Calculated properties

[DFT (r2SCAN)] 4H-SiC, Cl_C-V_C, minimum-energy configuration at every charge state (remark: not checked against measurements): relaxation volume (charge state +2, electron reservoir at the VBM) = 8.4 Å³, V_rel (q = +2, EF = CBM) = 9.2 Å³, ∂E^f/∂ε_biax, (001) plane, tensile ε > 0, q = +2, EF = VBM = -265 meV/%, lowest slope of formation energy vs. tensile strain among defect orientations, uniaxial stress along [100], charge +2, Fermi level at the valence band maximum = -223 meV/%, maximum strain derivative of the defect formation energy over orientations, uniaxial tension along [100], charge state +2, Fermi level at the VBM = 16 meV/%